Calculated properties

Within DFT-r2SCAN, Ba3Sr4Gd3Lu3NiTe12 (R3) is found to have a mean atomic volume of 35.5 Å^3/atom.

Within DFT-r2SCAN, Ti7MnC8 (Fm-3m) is found to have a density ρ of 5.07 g/cm³, an energy relative to competing phases of 45 meV/atom, a crystal binding energy relative to isolated atoms of 6.88 eV/atom and a DOS at the Fermi level of 0.11 per eV per atom.

Within r2SCAN+U, triclinic RhVOF4 (P1, no. 1) (remark: the magnetic order is undecided) is found to have a largest site-resolved magnetic moment of 1.54 μB, a magnetization of 0.28 T and a ferromagnetic stabilization energy relative to the lowest competing magnetic order of 0.0 meV per magnetic atom.

La3CuO5 (P-1) was studied in r2SCAN+rVV10, where its magnetic moment per atom equals 0.00 μB per atom.

tetragonal In4SnSb2Se (I-42m, no. 121) was studied in r2SCAN+rVV10, where its compression modulus equals 44 GPa.

Ca2NiAg (P2/m) was studied in DFT-r2SCAN (remark: the magnetic order is undecided), where its magnetic moment per atom equals 0.04 μB per atom.

monoclinic FeScRuO5 (C2/m, no. 12) was studied in r2SCAN+U, where its mean atomic volume equals 11.2 Å^3/atom.

In5Ge3 (P-3m1) was studied in DFT-r2SCAN, where its density ρ equals 6.31 g/cm³, its crystal binding energy relative to isolated atoms equals 2.94 eV/atom and its DOS at the Fermi level equals 0.27 per eV per atom.